Computed values

DFT-r2SCAN predicts that Al1 Fe5 Sb2 (I4/mmm) has a density of 6.91 g/cm³, an energy relative to the most stable decomposition products of 119 meV per atom, a cohesive energy per atom of 3.99 eV per atom and a DOS at E<sub>F</sub> of 0.48 per eV per atom.

r2SCAN+rVV10 gives Cs2 Ge1 Se3 (C2/m) an effective hole mass m<sub>h</sub>* along the direction of smallest mass of 1.42 m_e, a m<sub>h</sub>* along the heaviest direction of 3.59 m_e, an absolute VBM offset between spin channels of 0.00 eV and a separation ΔE between the top valence band and the next lower band at the hole band edge of 0.26 eV.

DFT-r2SCAN gives C2 Hf1 W1 (P6<sub>3</sub>/mmc) a density of 14.35 g/cm³, an energy relative to the most stable decomposition products of 17 meV per atom, a cohesive energy per atom of 8.03 eV per atom and a DOS at E<sub>F</sub> of 0.02 per eV per atom.

DFT-r2SCAN gives Ba1 Nb1 O6 Sr1 Zr1 (R-3) a modulus of elasticity in shear of 49 GPa and a Young's modulus of elasticity of 128 GPa.

DFT-r2SCAN predicts that a Ni3 Os3 Rh2 Ta4(211) slab (Pm) (no spin) has a γ<sub>surf</sub> of 2.97 J/m².

r2SCAN+U predicts that Ca7Cu16PdO32 (P2) has a density of 5.25 g/cm³, an energy relative to the most stable decomposition products of 36 meV per atom and a DOS at E<sub>F</sub> of 0.12 per eV per atom.

DFT-r2SCAN predicts that Ge1 Mn4 Pb1 (P4/nmm) has a net magnetization of 1.27 μ_B/atom.

DFT-r2SCAN gives Fe5Al3 (Cmmm) a volume of 12.5 A^3/atom.

DFT-r2SCAN predicts that a cesium hydrogen selenide(001) slab (P2<sub>1</sub>/m) has an electron affinity χ from a semilocal functional of 1.40 eV and a VBM depth below vacuum (semi-local functional) of 4.56 eV.

DFT-HSE06 predicts that Cr1 O4 Rb1 Ti1 (P2<sub>1</sub>/m) has a calculated VBM–CBM gap of 3.72 eV.

DFT (LDA) predicts that Ge3 Mn1 O24 P6 Sr2 (P-1) (compare: mixture) has a V<sub>LDA</sub> of 11.51 A^3/atom, an E<sub>form</sub> calculated within the LDA of -2.505 eV per atom and a largest magnetic moment on any atom from DFT-LDA of 4.11 Bohr magnetons.

r2SCAN+rVV10 predicts that an O32 Ti13 W2(001) slab (C2) has a VBM depth below vacuum (semi-local functional) of 8.92 eV and an electron affinity χ from a semilocal functional of 7.44 eV.

r2SCANh predicts that tristrontium tungstate (R-3) has a calculated minimum direct band gap of 4.57 eV, a density of 6.07 g/cm³ and an energy relative to the most stable decomposition products of 26 meV per atom.

DFT-r2SCAN predicts that Bi2 Ni1 Sm5 (I4/mcm) has a volume of 29.2 A^3/atom.

DFT-r2SCAN predicts that Hf2TiSnO8 (P2) has a modulus of elasticity in shear of 81 GPa and a Young's modulus of elasticity of 212 GPa.

r2SCAN+rVV10 predicts that the (150) surface of AgHIF (Cmc21) has a γ<sub>surf</sub> of 0.18 J/m².

DFT-r2SCAN predicts that Co1 Mn3 Ti2 (P6<sub>3</sub>/mmc) (no spin) has a density of 7.24 g/cm³, a cohesive energy per atom of 4.00 eV per atom and a DOS at E<sub>F</sub> of 1.361 per eV per atom.

DFT-r2SCAN predicts that MgTiPt6 (Fm-3m) has a net magnetization of 0.00 μ_B/atom.

DFT-r2SCAN predicts that La2 O1 Te2 (C2/m) has a modulus of elasticity in shear of 19 GPa and a Young's modulus of elasticity of 49 GPa.

PET-MAD corrected by r2SCAN predicts that Al1 Nb4 Sb2 (I4/mcm) (temperature: 1600) has a difference between the highest and lowest linear thermal expansion coefficients along the crystallographic axes over 300–1600 K, from molecular dynamics with a DFT-corrected machine-learning potential of 1.3 ppm/°C.

DFT-r2SCAN predicts that O10 Si3 Sr1 Y2 (P-1) has a compression modulus of 98 GPa.

r2SCANh gives Ca1 O4 Y2 (Fd-3m) a calculated VBM–CBM gap of 5.66 eV.

DFT-r2SCAN predicts that Li2 Mg3 P4 Sn1 (I-42m) has a volume of 21.1 A^3/atom.

DFT-r2SCAN predicts that MnTiO4 (P21212) has a modulus of elasticity in shear of 121 GPa and a Young's modulus of elasticity of 310 GPa.

DFT-r2SCAN predicts that ZnBeS2 (Cm) has an energy relative to the most stable decomposition products of 23 meV per atom.

DFT-r2SCAN predicts that Bi2 Cs1 K1 Nb2 O12 W1 (C2) has a net magnetization of 0.00 μ_B/atom.

r2SCAN+rVV10 predicts that Al1 Cs6 Sb3 (P2<sub>1</sub>/m) has a compression modulus of 15 GPa.

DFT-r2SCAN predicts that NaW3C2N2 (P-3m1) has a modulus of elasticity in shear of 68 GPa and a Young's modulus of elasticity of 186 GPa.

DFT-HSE06 gives Cu3 Li4 P4 Ta1 (P-43m) a calculated VBM–CBM gap of 1.87 eV.

DFT-r2SCAN predicts that Al1 Fe3 Sc2 (P6<sub>3</sub>/mmc) has a modulus of elasticity in shear of 67 GPa and a Young's modulus of elasticity of 166 GPa.

r2SCAN+rVV10 predicts that a Cd12 Ge1 Hg5 S12 Se6(101) slab (Cm) has a γ<sub>surf</sub> of 0.41 J/m².

a learned potential, on slabs that it relaxed and DFT didn't predicts that tetragonal dysprosium pyrogermanate has a mean surface energy γ of the equilibrium morphology (slabs relaxed by ML force field, not by DFT) of 1.37 J/m², a relative area of the predominant {hkl} family on the equilibrium crystal shape (ECS), from MLIP-optimized slabs without DFT reoptimization of 60 %, an equilibrium crystal shape (ECS) flatness (slabs relaxed by ML potential, not DFT) of 1.15, an equilibrium crystal shape (ECS) elongation from MLFF-relaxed slabs without DFT relaxation of 1 and a sphericity Ψ of the Wulff construction from slabs optimized with a machine-learned interatomic potential and not with DFT of 0.92.